{"formula": "Sc2Ge2Te5", "sg": "P-3m1", "xc": "r2SCAN", "bulk modulus [GPa]": 27}
{"formula": "Al2Ir4Ta3Sb3", "sg": "P-43m", "case": "(221) slab", "xc": "r2SCAN+rVV10", "remark": "may be polar", "surface energy [J/m2]": 2.22}
{"formula": "Mg2As2O7", "sg": "P21/c", "xc": "derived from HSE06, and from the study of self-trapping (r2SCAN, with the carrier's self-interaction removed)", "theoretical band gap less the depth of the self-trapped hole's level [eV]": 2.59}
{"formula": "AlMoSi", "sg": "I4mm", "case": "(105) slab", "xc": "r2SCAN", "surface energy [J/m2]": 1.87}